Calculated properties

DFT-r2SCAN gives an In atom (with a share of the trapped electrons; neighbours O at 2.16, 2.19 and 2.21 Å; nearest metal Zn at 2.59 Å; 1.94 Å from the defect) at an O vacancy with one H 3.5 Å away (charge -1; as H on metal; the missing O was bonded to 1 In, 1 Ga and 1 Zn; the metals nearest to the vacant site are Zn at 1.7 Å, In at 1.9 Å, In at 2.4 Å, Zn at 3.3 Å and In at 3.4 Å) in amorphous InGaZnO_x (In/Ga/Zn molar ratio 2/1/2) (remark: not checked against measurements; a learned potential made the glass; it may ionize in a larger cell; metals trap two of the electrons, and in HSE06 such forms are almost never as stable as charge +1; without the cell's charged background, about 0.2 eV higher per unit of positive charge; with the core hole its sign may differ) an initial-state contribution to the In 1s binding energy shift from the average over In atoms in the defect-free film of 0.15 eV and an initial-state contribution to the In 1s binding energy shift, referenced to the same atom with no defect present of -0.35 eV.